Computed values

crystal & symmetry & system & method & remark & result \\
\hline
tetragonal Mg-Ta-Ir compound Mg3TaIr4 & P4/mmm, No. 123 & - & SevenNet-0 (machine-learned potential) & - & shear modulus (Hill average) 34.94 GPa; Young's modulus (Hill average) 97.91 GPa; elastic constant C11 242.2 GPa; elastic constant C12 141.2 GPa; elastic constant C13 151.5 GPa; elastic constant C33 162.0 GPa \\
trigonal cesium tin lead antimonide (Cs4Sn3PbSb4) & P3m1, No. 156 & ε_biax = -2.4% in the (10-10) plane & r2SCANh & doubtful: the step to a band edge, which was taken from another method's bands, may not hold here & calculated band gap 0.5 eV \\
orthorhombic ZrSSe & Pmn2_1, No. 31 & - & DFT-HSE06 & - & calculated smallest direct gap 1.466 eV \\
GaAl4P5 & I-4 & +0.5% biaxial strain in the (110) plane & DFT-PBEsol & - & volume 21 Å³ per atom \\
rhombohedral Ba3Mg3Sb2AsH3 & R3, No. 146 & - & DFT-r2SCAN & without LO-TO splitting & highest zone-center phonon 1043 cm⁻¹ \\
orthorhombic V-Ru-Pt-Au compound VRuPtAu & Pmmm, No. 47 & ε_biax = -3% in the (100) plane & SOGGA & - & volume 14 Å³ per atom \\
monoclinic ordered ZnS0.4Se0.2Te0.4 & Cm, No. 8 & ε_biax = +1% in the (001) plane & Stillinger-Weber (force field) & - & energy relative to the unstrained cell 1.979 meV/atom; mean in-plane stress, positive in tension 1.302 GPa \\
rhombohedral TaBTe & R-3m, No. 166 & - & BEEF-vdW & - & formation energy -0.5 eV per atom \\
Sr2GeN2F2 & P-3m1 & - & DFT-r2SCAN & - & lowest optical phonon at the zone centre (negative if imaginary) 69.13 cm⁻¹; mean electronic relative permittivity 3.074; long-wavelength refractive index (mean over directions) 1.753 \\
orthorhombic N (nitrogen) & C222_1, No. 20 & - & HSE06+D3 & doubtful: two programs disagree under rVV10 & lattice constant a 4.113 Å; lattice constant c 6.593 Å; shortest distance from N to its first shell of neighbours 1.102 Å; longest distance from N to its first shell of neighbours 1.102 Å \\
tetragonal yttrium aluminum nitride (YAl3N4) & I-42m, No. 121 & - & EV93 & - & mean electronic relative permittivity 5.403; long-wavelength refractive index (mean over directions) 2.324; birefringence (extraordinary less ordinary index) 0.013 \\
Sn2ZrS4Te2 & P3m1 & - & rVV10 & - & density of states within about 0.2 eV of the Fermi level 0.257 states/eV per atom; shear modulus (Hill average) 13.12 GPa; Young's modulus (Hill average) 34.79 GPa; elastic constant C11 82.42 GPa; elastic constant C12 31.56 GPa; elastic constant C13 17.61 GPa \\
tetragonal hafnium selenide (Hf3Se2) & I4/mmm, No. 139 & - & r2SCAN+D3(BJ) & - & lattice constant a 3.539 Å; lattice constant c 16.80 Å; density 10.95 g/cm³; mean distance to the nearest neighbour 2.736 Å; mean distance from Se to its 5 nearest neighbours 2.736 Å \\
trigonal tantalum zirconium molybdenum sulfide (TaZrMoS6) & P3m1, No. 156 & - & rVV10 & - & bulk modulus 51 GPa \\
HfTiPd2W2 & Imm2 & +2.25% uniaxial strain along [010] & DFT-r2SCAN & - & density of states within about 0.2 eV of the Fermi level 1.064 states/eV per atom; energy relative to the unstrained cell 7.084 meV/atom; uniaxial stress, positive in tension 5.306 GPa \\
tetragonal Pd-Au-Sn compound Pd2Au2Sn & I4/mmm, No. 139 & - & r2SCAN+SOC & - & density of states within about 0.2 eV of the Fermi level 0.348 states/eV per atom \\
YCu2Si2 & I4/mmm & - & DFT-r2SCAN & - & lowest optical phonon at the zone centre (negative if imaginary) 119.7 cm⁻¹ \\
KRb3Sr4Bi4 & I4mm & +2.4% biaxial strain in the (001) plane & DFT-PBEsol & - & lowest optical phonon at the zone centre (negative if imaginary) 18.75 cm⁻¹ \\
Zr2PtSi2 & Immm & - & HISS & - & density of states within about 0.2 eV of the Fermi level 0.392 states/eV per atom \\
monoclinic ordered Hf0.5Zr0.5SSe & C2/m, No. 12 & with the lattice vectors of HfVS2Se2 & DFT-r2SCAN & - & density of states within about 0.2 eV of the Fermi level 0.039 states/eV per atom \\
LiScNiPb & F-43m & - & WC & without LO-TO splitting & highest zone-center phonon 389 cm⁻¹ \\
Zr4Ta4AgAu3 & I4mm & - & DFT-r2SCAN & - & calculated band gap 0.0 eV \\
monoclinic Ti3CN2 & Cm, No. 8 & - & PET-OMAD-S (machine-learned potential) & - & lowest optical phonon at the zone centre (negative if imaginary) 209.1 cm⁻¹ \\
MnNiIrPt & Pmmm & on the lattice of VNiIrPt & DFT-r2SCAN & - & mean distance to the nearest neighbour 2.607 Å; mean distance from the Mn site to its 12 nearest neighbours 2.658 Å \\